Calculated properties

When a neutral Sc monovacancy (VSc) in ScHf₂ZrN₄ [No. 10] (32-atom cell, from the pure elements) is calculated with r2SCAN+SOC (remark: doubtful: it includes the strain energy of another functional's geometry), the E_f is 3.10 eV.